[PBEsol ΔSCF on r²SCAN+rVV10 geometries] OH-terminated amorphous SiO₂ (4.1 OH nm⁻²), N atom (in C6H6N; bonded to H and C, and to Si of the surface) of the adsorbed product of the step OH* + aniline → NHPh* + H2O, at a coverage of 0.69/nm² (remark: its lab check passed, but had no case like this; one small patch, and a learned potential made the glass; the surface is metastable, as it has a lower form; the product may have lower forms): E_B(N 1s) (adsorbate-free surface E_vac = 0, calibrated to one experimental line) = 404.62 eV
[r²SCAN ΔSCF on r²SCAN+rVV10 geometries] amorphous Si₃N₄ with NH₂ and NH surface densities of 4.3 and 4.3 nm⁻², respectively, N atom (bonded to 2 H and N, and to Si of the surface; donating an H bond to N) of intact adsorbed N2H4, at a coverage of 0.86/nm² (remark: its lab check passed, but had no case like this; one small patch, and a learned potential made the glass; the surface is metastable, as it has a lower form): E_B(N 1s) (adsorbate-free surface E_vac = 0, calibrated to one experimental line) = 404.92 eV, N 1s binding energy shift relative to the substrate peak = 3.90 eV, initial-state part of BE(N 1s) − BE(substrate N 1s) = 3.03 eV, screening component of the substrate-referenced nitrogen 1s binding-energy shift = 0.87 eV